Simulation summary

Within r²SCAN, orthorhombic ScNiIn (space group Pmma, no. 51) is found to have a formation energy per atom of -0.53 eV per atom.
orthorhombic SrBi2O4 (space group Pbam, no. 55) was studied in r2SCAN+rVV10, where its crystallographic density D_x equals 6.74 g cm⁻³ and its cohesive energy per atom equals 4.43 eV per atom. Experimentally, SrBi2O4 (C2/m) has a density of 7.392 g/cm³ (from XRD lattice parameters).
Within r²SCAN, triclinic KMnW2O8 (space group P-1, no. 2) is found to have a B_0 of 80 GPa.
Within HSE, monoclinic Sc4GaTe3 (space group P2/c, no. 13) is found to have a calculated VBM–CBM gap of 0.00 eV.
trigonal Ac3O4(01-12) surface (space group P-3m1, no. 164) was studied in GGA-PBEsol, where its workfunction equals 2.18 eV.
Within r²SCAN, rhombohedral ScNi3(01-15) surface (space group R-3m, no. 166) is found to have a γ_surf of 2.17 J/m^2.
monoclinic Ra2CdO3(10-1) surface (space group C2/c, no. 15) was studied in HSE06, as a correction to r2SCAN+rVV10 (remark: about 0.6 eV less on a face of like energy), where its HSE06 depth of the valence band maximum below the vacuum level equals 4.11 eV and its E_vac − E_CBM (HSE06, most stable face) equals 1.14 eV.
tetragonal NaAlSe2 (space group I4/mcm, no. 140) was studied in HSE, where its calculated VBM–CBM gap equals 3.30 eV.
ThNp3O8 (space group Pm-3m) was studied in r²SCAN, where its net magnetic moment μ equals 0.75 μB per atom.
Within r²SCAN, orthorhombic DyIn3O6 (space group I212121, no. 24) is found to have a formation energy per atom of -2.34 eV per atom.
Within r2SCAN+rVV10, tetragonal MgZnBe2Te4 (space group I-4, no. 82) is found to have a calculated VBM–CBM gap of 2.45 eV.
Within r2SCAN+U, triclinic Gd7Cu16TiO32 (space group P1, no. 1) (remark: the magnetic order is undecided) is found to have a maximum local magnetic moment of 6.90 Bohr magnetons, a volume magnetization μ_0M of 1.10 T and a lowest energy among non-FM spin configurations, referenced to FM of 0.0 meV per magnetic atom.
Within HSE, cubic NaGa5O8 (space group P4332, no. 212) is found to have a volume per atom of 10.3 Å³/atom.
Within r²SCAN, trigonal Ba3Ni17Ga10 (space group P-3m1, no. 164) is found to have an energy above the convex hull of competing phases of 48 meV per atom and a N(E_F) of 0.63 per eV per atom.
rhombohedral Pt3Te8 (space group R-3, no. 148) was studied in r2SCAN+rVV10, where its calculated VBM–CBM gap equals 0.00 eV.
Within r²SCAN, monoclinic KCa2Mo2O8(OH)·H2O (space group Cm, no. 8) is found to have a formation energy per atom of -2.26 eV per atom.